Simulation summary

formula  space group  functional  result
Sn$_4$RhNiLa$_2$  Amm2  r²SCAN  elastic stiffness constant C$_{55}$ 41.8 GPa; elastic stiffness constant C$_{66}$ 36.4 GPa
Ba3Pd7Au2  R-3m  r²SCAN  formation enthalpy -0.60 eV per atom
AgLa$_4$Te$_2$Se  P2/m  HSE  calculated energy gap 0.00 eV
Sn$_2$NaCl$_5$  Pnnm  r²SCAN+rVV10  average volume per atom 26.1 Å3/atom
Hf$_8$Mg  I4/mmm  r²SCAN  average partial charge on magnesium by Bader partitioning 1.44 e; average partial charge on hafnium by Bader partitioning -0.16 e
Pt$_5$Y  P6/mmm  r²SCAN  absorptive part of the interband relative permittivity at 3 eV 12; absorptive part of the interband relative permittivity at 5 eV 7.2
Ga$_2$GeTe$_4$  I$\bar{4}$2m  r²SCAN+rVV10  reflectance at 450 nm 39 %; reflectance at 550 nm 35 %; reflectance at 633 nm 36 %; reflectance at 650 nm 36 %
Hg3VSe2F6  C2/m  HSE  maximum absolute local magnetic moment on V (atomic-sphere integration) 0.79 μ_B